First-principles data

CaBi₂Se₂S₂ (R-3m) | DFT-HSE06 | computed band gap 1.61 eV
W₅BP₃ (P6₃/mcm) | DFT-PBE | volume 13.6 Å³ per atom
CsNaZnO2 (C2/c) | the RPA on the volume (on PBEsol's orbitals) | volume by the RPA 16.65 Å³ per atom
BaHf(PO₄)₂ (P-3m1) | DFT-HSE06 | computed band gap 6.26 eV